DFT results

| Formula | Space group | Functional | Result |
|---|---|---|---|
| RbBi3S5 | Pnma | r²SCAN+rVV10 | u_rms(S) along a at 298 K 0.129 angstrom; rms displacement u_rms of S along [010] at T = 298 K 0.109 angstrom; root mean square atomic displacement (S, ∥ c, 298 K) 0.126 angstrom |
| Rb2CuTaSe4 | Fddd | r²SCAN+rVV10 | u_rms(Rb) along a at 298 K 0.159 angstrom; rms displacement u_rms of Rb along [010] at T = 298 K 0.162 angstrom; root mean square atomic displacement (Rb, ∥ c, 298 K) 0.163 angstrom; u_rms(Cu) along a at 298 K 0.108 angstrom; rms displacement u_rms of Cu along [010] at T = 298 K 0.159 angstrom; root mean square atomic displacement (Cu, ∥ c, 298 K) 0.166 angstrom |
| Mg14ZnFeO16 | Pmmm | r²SCAN+U | u_rms(Fe) along a at 298 K 0.064 angstrom; rms displacement u_rms of Fe along [010] at T = 298 K 0.059 angstrom; root mean square atomic displacement (Fe, ∥ c, 298 K) 0.060 angstrom; u_rms(O) along a at 298 K 0.064 angstrom; rms displacement u_rms of O along [010] at T = 298 K 0.065 angstrom; root mean square atomic displacement (O, ∥ c, 298 K) 0.064 angstrom |
| ordered Ba0.5Sr0.5ZnF4 | I-4 | r2SCAN meta-GGA | root mean square atomic displacement (F, ∥ c, 298 K) 0.148 angstrom; 298 K rms displacement ⟨u_⊥c²⟩^(1/2) of fluorine atoms 0.158 angstrom |
| manganese sulfate (MnSO4) | Pmn2_1 | r²SCAN+U | u_rms(Mn) along a at 298 K 0.089 angstrom; rms displacement u_rms of Mn along [010] at T = 298 K 0.105 angstrom; root mean square atomic displacement (Mn, ∥ c, 298 K) 0.103 angstrom; u_rms(S) along a at 298 K 0.082 angstrom; rms displacement u_rms of S along [010] at T = 298 K 0.079 angstrom; root mean square atomic displacement (S, ∥ c, 298 K) 0.088 angstrom |
| InHfSbO6 | P-31c | r2SCAN meta-GGA | root mean square atomic displacement (In, ∥ c, 298 K) 0.063 angstrom; 298 K rms displacement ⟨u_⊥c²⟩^(1/2) of indium atoms 0.065 angstrom; root mean square atomic displacement (Hf, ∥ c, 298 K) 0.082 angstrom; 298 K rms displacement ⟨u_⊥c²⟩^(1/2) of hafnium atoms 0.057 angstrom; root mean square atomic displacement (Sb, ∥ c, 298 K) 0.063 angstrom; 298 K rms displacement ⟨u_⊥c²⟩^(1/2) of antimony atoms 0.053 angstrom |
| gallium oxide (Ga2O3) | Pbcn | r2SCAN meta-GGA | u_rms(Ga) along a at 298 K 0.063 angstrom; rms displacement u_rms of Ga along [010] at T = 298 K 0.058 angstrom; root mean square atomic displacement (Ga, ∥ c, 298 K) 0.059 angstrom; u_rms(O) along a at 298 K 0.066 angstrom; rms displacement u_rms of O along [010] at T = 298 K 0.062 angstrom; root mean square atomic displacement (O, ∥ c, 298 K) 0.065 angstrom |
| magnesium sulfide (MgS) | R3m | r2SCAN meta-GGA | root mean square atomic displacement (Mg, ∥ c, 298 K) 0.114 angstrom; 298 K rms displacement ⟨u_⊥c²⟩^(1/2) of magnesium atoms 0.110 angstrom; root mean square atomic displacement (S, ∥ c, 298 K) 0.106 angstrom; 298 K rms displacement ⟨u_⊥c²⟩^(1/2) of sulfur atoms 0.104 angstrom |
| AlWO4 | Cmmm | r²SCAN+U | u_rms(Al) along a at 298 K 0.062 angstrom; rms displacement u_rms of Al along [010] at T = 298 K 0.063 angstrom; root mean square atomic displacement (Al, ∥ c, 298 K) 0.058 angstrom; u_rms(W) along a at 298 K 0.046 angstrom; rms displacement u_rms of W along [010] at T = 298 K 0.050 angstrom; root mean square atomic displacement (W, ∥ c, 298 K) 0.066 angstrom |
| YNiPb | Pnma | r2SCAN meta-GGA | u_rms(Y) along a at 298 K 0.085 angstrom; rms displacement u_rms of Y along [010] at T = 298 K 0.100 angstrom; root mean square atomic displacement (Y, ∥ c, 298 K) 0.096 angstrom; u_rms(Ni) along a at 298 K 0.124 angstrom; rms displacement u_rms of Ni along [010] at T = 298 K 0.095 angstrom; root mean square atomic displacement (Ni, ∥ c, 298 K) 0.096 angstrom |
| MnCrTi(PO4)3 | R3c | r²SCAN+U | root mean square atomic displacement (Mn, ∥ c, 298 K) 0.067 angstrom; 298 K rms displacement ⟨u_⊥c²⟩^(1/2) of manganese atoms 0.108 angstrom; root mean square atomic displacement (Cr, ∥ c, 298 K) 0.059 angstrom; 298 K rms displacement ⟨u_⊥c²⟩^(1/2) of chromium atoms 0.063 angstrom; root mean square atomic displacement (Ti, ∥ c, 298 K) 0.060 angstrom; 298 K rms displacement ⟨u_⊥c²⟩^(1/2) of titanium atoms 0.066 angstrom |
| apatite-type Ba2La3Si3O12F | - | r2SCAN meta-GGA | root mean square atomic displacement (Ba, ∥ c, 298 K) 0.070 angstrom; 298 K rms displacement ⟨u_⊥c²⟩^(1/2) of barium atoms 0.092 angstrom; root mean square atomic displacement (La, ∥ c, 298 K) 0.075 angstrom; 298 K rms displacement ⟨u_⊥c²⟩^(1/2) of lanthanum atoms 0.072 angstrom; root mean square atomic displacement (Si, ∥ c, 298 K) 0.070 angstrom; 298 K rms displacement ⟨u_⊥c²⟩^(1/2) of silicon atoms 0.068 angstrom |
| kesterite AgCuZnSnSe4 | - | r²SCAN+rVV10 | root mean square atomic displacement (Ag, ∥ c, 298 K) 0.174 angstrom; 298 K rms displacement ⟨u_⊥c²⟩^(1/2) of silver atoms 0.167 angstrom; root mean square atomic displacement (Cu, ∥ c, 298 K) 0.144 angstrom; 298 K rms displacement ⟨u_⊥c²⟩^(1/2) of copper atoms 0.147 angstrom; root mean square atomic displacement (Zn, ∥ c, 298 K) 0.120 angstrom; 298 K rms displacement ⟨u_⊥c²⟩^(1/2) of zinc atoms 0.130 angstrom |
| HgCd2Te3 | Cmc2_1 | r²SCAN+rVV10 | u_rms(Hg) along a at 298 K 0.196 angstrom; rms displacement u_rms of Hg along [010] at T = 298 K 0.199 angstrom; root mean square atomic displacement (Hg, ∥ c, 298 K) 0.204 angstrom; u_rms(Cd) along a at 298 K 0.166 angstrom; rms displacement u_rms of Cd along [010] at T = 298 K 0.167 angstrom; root mean square atomic displacement (Cd, ∥ c, 298 K) 0.169 angstrom |
| Eu3As2S8 | R-3c | r²SCAN+rVV10 | root mean square atomic displacement (Eu, ∥ c, 298 K) 0.126 angstrom; 298 K rms displacement ⟨u_⊥c²⟩^(1/2) of europium atoms 0.139 angstrom; root mean square atomic displacement (As, ∥ c, 298 K) 0.118 angstrom; 298 K rms displacement ⟨u_⊥c²⟩^(1/2) of arsenic atoms 0.128 angstrom; root mean square atomic displacement (S, ∥ c, 298 K) 0.142 angstrom; 298 K rms displacement ⟨u_⊥c²⟩^(1/2) of sulfur atoms 0.142 angstrom |
| CdGeAsP | Cc | r2SCAN meta-GGA | u_rms(As) along a at 298 K 0.095 angstrom; rms displacement u_rms of As along [010] at T = 298 K 0.093 angstrom; root mean square atomic displacement (As, ∥ c, 298 K) 0.106 angstrom; u_rms(P) along a at 298 K 0.095 angstrom; rms displacement u_rms of P along [010] at T = 298 K 0.094 angstrom; root mean square atomic displacement (P, ∥ c, 298 K) 0.092 angstrom |